Calculated properties

| Crystal | Space group | measured | Method | Result |
|---|---|---|---|---|
| C6H10Cl2N2 | C2/c | - | r2SCAN+rVV10 | quadrupole coupling size (Cl) 6.39 MHz; highest NQR line (Cl) 3.29 MHz |
| LaCoGa | P21/c | - | DFT-r2SCAN | permittivity at 633 nm (ε1) 6.1; permittivity at 633 nm (ε2) 22 |
| Y8Sb3Te4 | C2/m | - | r2SCAN+rVV10 | volume 30.2 Å³ per atom |
| Ba4AuBi2As2 | C2/m | - | r2SCAN+rVV10 | mean Bader basin volume (Ba) 29.4 Å³; mean Bader basin volume (Au) 31.2 Å³; mean Bader basin volume (Bi) 45.3 Å³; mean Bader basin volume (As) 38.5 Å³ |
| W6MoCr | Cmmm | - | DFT-r2SCAN | site moments (Mo) 0.07 μB; site moments (Cr) 0.45 μB |
| YAlO3 (yttrium orthoaluminate) | R-3c | YAlO3 (Pnma): refractive index 1.95; YAlO3 (perovskite): refractive index 1.94 (emission peak 347 nm) | r2SCAN shifted to the HSE06 gap | refractive index at 589 nm (across c) 1.96; refractive index at 589 nm (along c) 1.91 |
| V2CrFe | P4/mmm | - | DFT-r2SCAN | log moment slope with log volume 2.97; hydrostatic bulk modulus 122 GPa |
| CsRbK2OBr2 | I4mm | - | r2SCAN+rVV10 | hole mass (in the ab plane) 1.4 m_e |
| TlNpTaO6 | Imma | - | DFT-r2SCAN | volume 17.2 Å³ per atom |
| Na2Fe3Cl8 | R-3 | - | r2SCAN+U | mean Bader basin volume (Na) 9.7 Å³; mean Bader basin volume (Fe) 11.0 Å³; mean Bader basin volume (Cl) 30.0 Å³ |
| Sc6CrRu5 | Cmmm | - | DFT-r2SCAN | field gradient Vzz (Cr) 0.86 ×10²¹ V/m²; field gradient's asymmetry (Cr) 0.09; quadrupole coupling size (Cr) 3.12 MHz; highest NQR line (Cr) 1.56 MHz |
| Ag3Cr(PO4)2 | C2/m | - | r2SCAN+U | field gradient Vzz (Cr) 0.92 ×10²¹ V/m²; field gradient's asymmetry (Cr) 0.60; quadrupole coupling size (Cr) 3.32 MHz; highest NQR line (Cr) 1.76 MHz; field gradient Vzz (P) -0.81 ×10²¹ V/m²; field gradient's asymmetry (P) 0.27 |